Computed values

amorphous InGaZnO₄, O atom (bonded to 1 Ga and 2 Zn at 1.82 to 1.93 Å), non-defective cell, melt-quench realization 1 / LAK on r2SCAN geometries (remark: such values missed their lab check; a learned potential made the glass) / NQCC C_Q for ¹⁷O 4.52 MHz
baddeleyite-type HfO₂, Hf-site In (In_Hf), charge 0, spin 1/2, about C1 symmetry, nucleus: Hf with 7 O at 2.07 to 2.18 Å, 2.07 Å from the atom with the most spin / PBEsol on HSE06 geometries (remark: a lower, rearranged state exists) / net spin within the atom's Voronoi cell -0.012 electrons